Calculated properties

P63/mmc Be(0001) on Fm-3m TaN(100) was studied in r2SCAN+rVV10, where its ideal work of separation equals 2.43 J m⁻², its minimum distance across the interface d_min equals 1.80 angstrom and its contact potential difference Φ(Be) − Φ(TaN) equals 2.25 eV.
monoclinic MgWO₄(010)/cubic CdTe(110) was studied in r2SCAN+rVV10, where its ideal work of separation equals 0.227 J m⁻², its minimum distance across the interface d_min equals 2.63 angstrom and its interface dipole potential step ΔV equals -0.0538 eV.
Within r2SCAN+rVV10, Fm-3m SrTe(100) on F-43m NdPdBi(110), fit 2 is found to have an ideal work of separation of 0.663 J m⁻², a minimum distance across the interface d_min of 3.16 angstrom and an interface dipole potential step ΔV of -0.383 eV.
Im-3m K(110) on C2/c Bi2Se3O10(100) was studied in r2SCAN+rVV10 (remark: this method failed a lab check: work of separation), where its ideal work of separation equals 1.97 J m⁻².
Within r2SCAN+rVV10, Fm-3m AgCl(100) on R-3m CdCN2(01-12) is found to have an ideal work of separation of 0.598 J m⁻², a minimum distance across the interface d_min of 2.33 angstrom and an interface dipole potential step ΔV of 0.285 eV.
Within r2SCAN+rVV10, trigonal SrZn₂As₂(0001)/cubic GaAs(111)B, fit 2 is found to have an ideal work of separation of 1.44 J m⁻², a minimum distance across the interface d_min of 2.44 angstrom and an interface dipole potential step ΔV of 0.330 eV.
Within r2SCAN+rVV10, L12 CuAu₃(110)/orthorhombic Sr₃GeO(100) (remark: this method failed a lab check: work of separation) is found to have an ideal work of separation of 2.25 J m⁻².
cubic TaC(100)/monoclinic Sc₂Si₂O₇(010) was studied in r2SCAN+rVV10 (remark: this method failed a lab check: work of separation), where its ideal work of separation equals 1.51 J m⁻².
Within r2SCAN+rVV10, R-3c Ti2O3(0001) on F-43m ZnTe(111)B (remark: this method failed a lab check: work of separation) is found to have an ideal work of separation of 1.34 J m⁻².
Within r2SCAN+rVV10, P-6m2 LiPd(10-11) on Cmce KO(110), fit 3 (remark: this method failed a lab check: work of separation) is found to have an ideal work of separation of 0.809 J m⁻².
cubic SrTl(110)/orthorhombic V₃B₄(001) was studied in r2SCAN+rVV10, where its ideal work of separation equals 2.12 J m⁻², its minimum distance across the interface d_min equals 2.82 angstrom and its contact potential difference Φ(SrTl) − Φ(V₃B₄) equals -0.845 eV.
cubic RuAl(110)/bcc V(110) was studied in r2SCAN+rVV10, where its ideal work of separation equals 6.20 J m⁻², its minimum distance across the interface d_min equals 2.48 angstrom and its contact potential difference Φ(RuAl) − Φ(V) equals -0.158 eV.
R-3m SrCN2(01-12) on P42/mnm SnO2(110) was studied in r2SCAN+rVV10, where its ideal work of separation equals 1.53 J m⁻², its minimum distance across the interface d_min equals 2.18 angstrom and its interface dipole potential step ΔV equals -2.58 eV.
cubic RbI(100)/rhombohedral BaSnF₆(10-10) was studied in r2SCAN+rVV10, where its ideal work of separation equals 0.246 J m⁻², its minimum distance across the interface d_min equals 2.63 angstrom and its interface dipole potential step ΔV equals -0.0606 eV.
Within r2SCAN+rVV10, P-6m2 NbN(10-11) on Fm-3m Au(111), fit 4 is found to have an ideal work of separation of 3.57 J m⁻², a minimum distance across the interface d_min of 2.79 angstrom and a contact potential difference Φ(NbN) − Φ(Au) of -1.48 eV.
Within r2SCAN+rVV10, Fm-3m LaN(100) on Pm-3m SrTiO3(100) is found to have an ideal work of separation of 3.58 J m⁻², a minimum distance across the interface d_min of 1.97 angstrom and an interface dipole potential step ΔV of -2.20 eV.